rVV10 run on ordered Hg₀.₅Zn₀.₅S₀.₅Te₀.₅ (P2), substitutional Bi impurity at the Te site (next to 1 Hg and 3 Zn), 1 in 6 finished: substitution energy E_sub = 1.31 eV
DFT-LDA run on CoNiSi2 (P21), (100) surface, 8.8 Å film finished: electron work function = 5.10 eV
OFR2 run on Y-Au-Al compound Y₃Au₂Al₃ (P31m), substitutional Cd impurity at the Au site, 1 in 6 finished: D(E) averaged from about 0.4 eV below to about 0.4 eV above E_F = 0.693 states/eV per atom
DFT (r2SCAN) run on Ge₉Si₂Sn (Cm), neutral Si antisite on the Ge site (site 8 of 9), 36-atom cell finished: average outward displacement of the defect's nearest neighbors = -0.041 Å, maximum change in position of a host atom = 0.045 Å